bixbyite In2O3 (space group #206), Zr–Mg defect pair (Zr_In–Mg_In), charge +1, spin 1/2, on the In site with 6 O at a mean 2.18 Å and the In site with 6 O at a mean 2.19 Å, about C1 symmetry, nucleus: In with 6 O at 2.12 to 2.32 Å, 4.82 Å from the atom with the most spin by r²SCAN on HSE06 geometries → quadrupole coupling eQVzz/h of ¹¹⁵In -89.7 MHz, net spin on the atom (in its Voronoi cell) 0.000 electrons